{"compound": "Hf substituting for W in amorphous Ni55W45", "system": "mean of the per-site values", "method": "RPBE on r²SCAN geometries", "remark": "not checked against measurements; a learned potential made the glass; only 1 site gave a value; sites were chosen for an easy hop of the host's atom", "solute–vacancy binding energy for an adjacent W vacancy (positive = attraction) [eV]": 0.34, "vacancy exchange barrier with a neighboring W vacancy [eV]": 0.39}
{"compound": "Ta substituting for W in amorphous W50Si20N30", "system": "mean of the per-site values", "method": "PBEsol on r²SCAN geometries", "remark": "not checked against measurements; a learned potential made the glass; some hops don't start from their lowest state; sites were chosen for an easy hop of the host's atom", "solute–vacancy binding energy for an adjacent W vacancy (positive = attraction) [eV]": 0.07, "vacancy exchange barrier with a neighboring W vacancy [eV]": 1.08, "ΔQ relative to W self-diffusion (ΔEm − Eb, vacancy mechanism, Eb > 0 for attraction) [eV]": -0.26}
{"compound": "Nb on W's site in amorphous W2C", "system": "mean over sites", "method": "r²SCAN", "remark": "not checked against measurements; a learned potential made the glass; sites were chosen for an easy hop of the host's atom", "solute–vacancy binding energy for an adjacent W vacancy (positive = attraction) [eV]": 0.03, "vacancy exchange barrier with a neighboring W vacancy [eV]": 0.61, "ΔQ relative to W self-diffusion (ΔEm − Eb, vacancy mechanism, Eb > 0 for attraction) [eV]": -0.42}
{"compound": "Nb substituting for W in amorphous Ni55W45", "system": "mean of the per-site values", "method": "RPBE on r²SCAN geometries", "remark": "not checked against measurements; a learned potential made the glass; only 1 site gave a value; sites were chosen for an easy hop of the host's atom", "solute–vacancy binding energy for an adjacent W vacancy (positive = attraction) [eV]": 0.09, "vacancy exchange barrier with a neighboring W vacancy [eV]": 0.62}
{"compound": "Ti substituting for W in amorphous W4N", "system": "mean of the per-site values", "method": "PBEsol on r²SCAN geometries", "remark": "not checked against measurements; a learned potential made the glass; only 2 sites gave a value; sites were chosen for an easy hop of the host's atom", "solute–vacancy binding energy for an adjacent W vacancy (positive = attraction) [eV]": 0.09}
{"compound": "B substituting for W in amorphous W2C", "system": "mean of the per-site values", "method": "PBEsol on r²SCAN geometries", "remark": "not checked against measurements; a learned potential made the glass; some hops differ from the host atom's; only 1 site gave a value; sites were chosen for an easy hop of the host's atom", "solute–vacancy binding energy for an adjacent W vacancy (positive = attraction) [eV]": -1.29, "ΔQ relative to W self-diffusion (ΔEm − Eb, vacancy mechanism, Eb > 0 for attraction) [eV]": 1.70}
{"compound": "Ga substituting for W in amorphous Ru46W28N26", "system": "mean of the per-site values", "method": "RPBE on r²SCAN geometries", "remark": "not checked against measurements; a learned potential made the glass; only 1 site gave a value; sites were chosen for an easy hop of the host's atom", "solute–vacancy binding energy for an adjacent W vacancy (positive = attraction) [eV]": -0.62, "ΔQ relative to W self-diffusion (ΔEm − Eb, vacancy mechanism, Eb > 0 for attraction) [eV]": -0.17}